{"compound": "orthorhombic CoNiAg2Al6", "space_group": "Amm2", "method": "PET-OMat-S (machine-learned potential)", "remark": "without LO-TO splitting", "highest zone-center phonon frequency [cm⁻¹]": 346}